Computed values

According to M06-SX, a neutral Cu interstitial in Ca6TiO8 [Fm-3m] (30-atom cell) (remark: doubtful: a missing or small moment may come from starting with too little spin, or none) has a calculated largest energy gap near the Fermi level of 3.467 eV, a calculated energy of the lowest unoccupied state relative to the highest occupied state of 0.000 eV, a total magnetic moment per cell of 0.000 μB and a largest single-site spin moment (m_max) of 0.000 μB.
According to PBEsol, the (110) surface of TiNb2Mo3 [P4/mmm] (6.7 Å film) has a calculated E_gap of 0.00 eV.